Computed values

At the MACE-MPA-0+D3(BJ) (machine-learned potential) level, a neutral Al vacancy in AlB2N2P (Cm) (36-atom cell, from the pure elements) shows an E$_f$ of 3.78 eV. According to vdW-DF-C09, L11 NiCu (R-3m) has a calculated E$_{gap}$ of 0.00 eV. According to LDA, monoclinic CoGe(100) (16.9 Å film) has a DOS near E$_F$ (about ±0.2 eV) of 0.646 states/eV per atom. At the GGA-PBE level, Si-site As (AsSi) in PdPt$_3$Si$_2$ (C222) (12.5% As) shows a cell length a of 5.612 Å, a lattice parameter b of 6.094 Å, a c-axis length of 5.609 Å, an average distance from the impurity site to the 8 nearest atoms of 2.558 Å and a per-atom volume change ΔV/V$_0$ of 1.431 %. At the optB86b-vdW level, an isolated sheet of PtSnS$_4$ (P2/m) (2 layers) shows an IP of 6.24 eV. At the GGA-PBE level, CrFeCoSi (F-43m) (remark: doubtful) shows an E$_{form}$ of -0.24 eV per atom. According to GGA-PBEsol, Tl-site Sn (SnTl) in TlLi$_3$Te$_3$ (Pm$\bar{3}$m) (1 in 4) (remark: doubtful) has a DOS near E$_F$ (about ±0.4 eV) of 0.302 states/eV per atom. According to LDA, a (100) film of Ta3B2 (about 9 Å thick, with V for the outermost Ta) has a DOS near E$_F$ (about ±0.2 eV) of 0.651 states/eV per atom. According to revPBE, rock-salt PbSe(110) (Fm$\bar{3}$m) (4.3 Å film) has an IP of 4.49 eV. According to LDA, VFeSi$_2$(100) (P2$_1$) (9.1 Å film) (remark: doubtful) has a workfunction of 4.00 eV. According to GGA-PBEsol, CdZnGeSiO$_6$ (R3) has a Debye temperature from elastic constants of 476.8 K. According to GGA-PBEsol, a (11$\bar{2}$0)-cut slab of CdSiP$_2$ (about 8 Å thick (on the ordered crystal's own axes), with As for the outermost P) has an average nearest-neighbor distance ⟨d$_{NN}$⟩ of 2.298 Å, a thickness between the outermost atoms of 7.435 Å and a distance from a substituted site to the nearest host atom in the film of 2.260 Å. At the GGA-PBE level, WGeSi (I4mm) shows a DOS near E$_F$ (about ±0.2 eV) of 0.169 states/eV per atom and a mean magnitude of the group velocity on the Fermi surface of 4.901 10⁵ m/s. According to LDA, GaTlPAs(11$\bar{2}$0) (R3m) (8.3 Å film) has an electron affinity χ of 4.30 eV. According to HSE06@PBE, Ca-site Ag (AgCa) in CdCaF$_4$ (Pmmn) (1 in 4) has a calculated maximum gap around the Fermi energy of 2.484 eV, a calculated HOMO-LUMO gap of 2.351 eV, a net spin magnetisation per cell of 1 Bohr magnetons and a highest spin magnetic moment among all atomic sites of 0.566 Bohr magnetons. According to r2SCAN+D4, an isolated sheet of GaIn$_3$Se$_3$S (Cm) (1 layer) has an effective mass of electrons of 0.23 mₑ.